| Formula | Symmetry | Case | Method | Density [g/cm³] | Cohesive energy [eV/atom] |
|---|---|---|---|---|---|
| lanthanum scandium selenide LaScSe₃ | No. 62 | treated as non-magnetic | r²SCAN+rVV10 | 5.46 | 5.50 |